According to PBE+U, LuMn2NaO6 (Pmn2_1, orthorhombic) has an E_form of -2.4 eV atom⁻¹.

In the lab, CdS (wurtzite, P63mc) shows a formation enthalpy of -144.3 kJ/mol (298 K). At the DFT (LDA) level, rock-salt CdS (Fm-3m, cubic) shows an E_form of -0.6 eV atom⁻¹.

According to DFT-PBEsol, HfSiC2 (P63mc) has an E_form of 0.0 eV atom⁻¹.

At the rev-vdW-DF2 level, ordered SnS0.5Se0.5 (Cm, monoclinic) shows an E_form of -0.5 eV atom⁻¹.

According to DFT-PBE, CuMgO2 (P4/mmm, tetragonal) (remark: doubtful: it includes the strain energy of another functional's geometry) has an E_form of -1.2 eV atom⁻¹.

At the MACE-MPA-0 (machine-learned potential) level, Hf3S3Sb2 (P-62m, hexagonal) shows an E_form of -1.0 eV atom⁻¹.

At the PET-OMat-S (machine-learned potential) level, CdHg4Se6Zn (Cm, monoclinic) shows an E_form of -0.3 eV atom⁻¹.

At the DFT-PBEsol level, ordered Hf0.5Zr0.5O2 (R-3m, rhombohedral) shows an E_form of -3.5 eV atom⁻¹.